DFT results

formula  space group  theory  result
GaAlSe$_{3}$  Cc  r²SCAN+rVV10  hole effective mass m$_{h}$* at 6° from [001] 0.46 m₀; hole effective mass along the b axis 3.6 m₀; m* of holes at 6° from the normal to (100) 8.1 m₀
CaY$_{2}$AlO  P4/mmm  r2SCAN meta-GGA  mean atomic volume 21.2 Å³/atom
Li(O$_{2}$)$_{4}$  P2/m  r²SCAN+rVV10  mean atomic volume 11.6 Å³/atom
MoNiPdPt  P4mm  r2SCAN meta-GGA  reflectance at 450 nm 66 %; reflectance at 550 nm 65 %; reflectance at 633 nm 65 %; reflectance at 650 nm 66 %